{"compound": "Ti2Co2Pt", "space_group": "Cmcm", "method": "PBEsol+DMFT at 600 K with a fixed double counting, paramagnetic", "paramagnet's gap by DMFT [eV]": 0.0, "mass enhancement by DMFT": 1.4, "electronic heat capacity coefficient γ by DMFT, per formula unit [mJ/(mol K²)]": 18.0, "largest instantaneous local moment along one axis by DMFT [μB]": 1.61, "paramagnet's largest lasting local moment along one axis by DMFT [μB]": 0.3}
{"compound": "manganese(III) fluoride (MnF3)", "space_group": "C2/c", "system": "double counting: following, kelvin: 600", "method": "PBEsol+DMFT at 600 K, paramagnetic", "paramagnet's gap by DMFT [eV]": 2.6, "paramagnet's largest lasting local moment along one axis by DMFT [μB]": 3.9, "largest instantaneous local moment along one axis by DMFT [μB]": 3.97}
{"compound": "YMn3B2 (yttrium manganese boride)", "space_group": "P6/mmm", "system": "double counting: fixed, kelvin: 600", "method": "PBEsol+DMFT at 600 K with a fixed double counting, paramagnetic", "paramagnet's gap by DMFT [eV]": 0.0, "paramagnet's largest lasting local moment along one axis by DMFT [μB]": 1.9, "largest instantaneous local moment along one axis by DMFT [μB]": 2.54}
{"compound": "Ru2MnGe (ruthenium manganese germanide)", "space_group": "Fm-3m", "system": "double counting: fixed, kelvin: 600", "method": "PBEsol+DMFT at 600 K with a fixed double counting, paramagnetic", "paramagnet's gap by DMFT [eV]": 0.0, "paramagnet's largest lasting local moment along one axis by DMFT [μB]": 3.2, "largest instantaneous local moment along one axis by DMFT [μB]": 3.44}